When Cd4Mg3ZnO8 (space group P1) is calculated with WC (remark: doubtful: it includes the strain energy of another functional's geometry), the ΔH$_{mix}$ relative to CdZnO$_2$ (Cm) and CdMgO$_2$ (Cm) is -0.632 meV/atom.